At the PET-MAD-S 1.6 (machine-learned potential) level, ScBN2 [P4/mmm] shows a lowest zone-centre optic mode frequency (negative when imaginary) of -723.5 1/cm.
At the DFT-PBE level, ordered Al₀.₅InGa₀.₅O₃ [R3] shows a lowest zone-centre optic mode frequency (negative when imaginary) of 133.5 1/cm.
At the DFT-PBEsol level, anhydrous zinc sulfate [F-43m] shows a lowest zone-centre optic mode frequency (negative when imaginary) of -122.1 1/cm.
According to DFT-r2SCAN, theta-TaN [P-6m2] has a lowest zone-centre optic mode frequency (negative when imaginary) of 527.3 1/cm.
At the WC level, GaBNP [P3m1] (at 5 GPa) shows a lowest zone-centre optic mode frequency (negative when imaginary) of 150.8 1/cm.
At the PET-OMat-S (machine-learned potential) level, the platinum palladium silicide PtPdSi [I-4m2] (remark: doubtful) shows a lowest zone-centre optic mode frequency (negative when imaginary) of 169.6 1/cm.
According to DFT-PBE, Sr2PbO4-type cadmium orthostannate has a lowest zone-centre optic mode frequency (negative when imaginary) of 70.91 1/cm.
At the DFT-PBEsol level, Cs2NaFeF6 [Fm-3m] shows a lowest zone-centre optic mode frequency (negative when imaginary) of 76.61 1/cm.
At the PET-MAD-S 1.6 (machine-learned potential) level, a 2D form of titanium diselenide shows a lowest zone-centre optic mode frequency (negative when imaginary) of 49.00 1/cm.
At the DFT-PBEsol level, anatase-type zirconium oxide [I4₁/amd] (+0.5% uniaxial strain along [001]) shows a lowest zone-centre optic mode frequency (negative when imaginary) of 124.9 1/cm, a ⟨ε∞⟩ of 4.475, a directionally averaged long-wavelength refractive index of 2.115 and a birefringence (ne − no) of -0.048. In experiments on unstrained ZrO2 (baddeleyite, P21/c), the size of the birefringence is 0.07 (single crystal, at 589 nm). In experiments on unstrained ZrO2 (phase not stated), the electronic permittivity is 4.8 (refractive index squared) and the refractive index is 2.19 (average index).
According to PET-OMat-S (machine-learned potential), perovskite-type Mn₄C has a lowest zone-centre optic mode frequency (negative when imaginary) of 121.9 1/cm.
At the AM05 level, C15 TaV₂ (+2% uniaxial strain along [001]) shows a lowest zone-centre optic mode frequency (negative when imaginary) of 152.8 1/cm.
According to SevenNet-0 (machine-learned potential), Ag₂PtNi intermetallic [P3m1] has a lowest zone-centre optic mode frequency (negative when imaginary) of 39.89 1/cm.
According to DFT-PBEsol, the beryllium zinc sulfide BeZnS₂ [R3m] (+3% biaxial strain in the (0001) plane) has a lowest zone-centre optic mode frequency (negative when imaginary) of 111.0 1/cm, a ⟨ε∞⟩ of 5.690, a directionally averaged long-wavelength refractive index of 2.385 and a birefringence (ne − no) of -0.013.
At the PET-MAD-S 1.6 (machine-learned potential) level, corundum (aluminium oxide) (at 10 GPa) shows a lowest zone-centre optic mode frequency (negative when imaginary) of 326.2 1/cm.
According to MACE-MPA-0+D3(BJ) (machine-learned potential), GaLuO3 [Imm2] has a lowest zone-centre optic mode frequency (negative when imaginary) of -96.77 1/cm.
At the EAM (force field) level, TaMo₂ intermetallic [I4/mmm] shows a lowest zone-centre optic mode frequency (negative when imaginary) of 152.9 1/cm.
At the DFT-r2SCAN level, Ga₄NP₃ [P-4m2] shows a lowest zone-centre optic mode frequency (negative when imaginary) of 89.59 1/cm.
According to DFT-PBE, NbAl₂ intermetallic [I4/mmm] has a lowest zone-centre optic mode frequency (negative when imaginary) of 216.0 1/cm.
According to DFT-PBE, Tl₃ClBr₂ [P-6m2] (+2.4% biaxial strain in the (0001) plane, other dimensions held) has a lowest zone-centre optic mode frequency (negative when imaginary) of 12.60 1/cm.
At the DFT-PBEsol level, wurtzite cadmium selenide [P6₃mc] (-0.8% biaxial strain in the (11-20) plane) shows a lowest zone-centre optic mode frequency (negative when imaginary) of 28.75 1/cm.
At the PBEsol+D3(BJ)-ATM level, cubic perovskite yttrium orthoaluminate [Pm-3m] shows a lowest zone-centre optic mode frequency (negative when imaginary) of -62.40 1/cm.
At the DFT-PBEsol level, cesium lead trifluoride [Pm-3m] (on the lattice of CsCaF3) shows a lowest zone-centre optic mode frequency (negative when imaginary) of -157.8 1/cm.
According to DFT-PBEsol, cubic SrTiO3 [Pm-3m] (+1.6% uniaxial strain along [111], other dimensions held) (remark: doubtful) has a lowest zone-centre optic mode frequency (negative when imaginary) of -123.1 1/cm.
At the DFT-PBE level, ordered Hg₀.₅Zn₀.₅S [P3m1] shows a lowest zone-centre optic mode frequency (negative when imaginary) of 38.44 1/cm.
At the DFT-PBEsol level, 8H-zinc(II) sulfide shows a lowest zone-centre optic mode frequency (negative when imaginary) of 33.24 1/cm, a ⟨ε∞⟩ of 6.084, a directionally averaged long-wavelength refractive index of 2.466 and a birefringence (ne − no) of 0.007. Experimentally, ZnS (phase not stated) has an electronic permittivity of 5.17. Experimentally, ZnS (sphalerite, F-43m) has a refractive index of 2.35 (at 589 nm). Experimentally, ZnS (wurtzite, P63mc) has a size of the birefringence of 0.004 (single crystal, at 1400 nm).
According to MACE-MPA-0+D3(BJ) (machine-learned potential), a 2D form of platinum(IV) oxide (+0.8% biaxial strain in its plane) has a lowest zone-centre optic mode frequency (negative when imaginary) of 457.0 1/cm.
At the EAM (force field) level, FeCo₇ intermetallic [Cmm2] shows a lowest zone-centre optic mode frequency (negative when imaginary) of 121.6 1/cm.
According to DFT-PBE, ZnPdAl₂ intermetallic [Fm-3m] has a lowest zone-centre optic mode frequency (negative when imaginary) of 78.97 1/cm.
At the PET-OMat-S (machine-learned potential) level, ZrNbCN [P3m1] shows a lowest zone-centre optic mode frequency (negative when imaginary) of 158.9 1/cm.
According to DFT-PBEsol, lithium metaborate [P2₁/c] (-2.25% uniaxial strain along [001], other dimensions held) has a lowest zone-centre optic mode frequency (negative when imaginary) of 89.71 1/cm, a ⟨ε∞⟩ of 2.685 and a directionally averaged long-wavelength refractive index of 1.639.
According to DFT-PBE, the barium titanium tantalum oxide Ba₂TiTaO₆ [P4/mmm] (+2.25% shear strain between [100] and [001]) has a lowest zone-centre optic mode frequency (negative when imaginary) of 93.83 1/cm.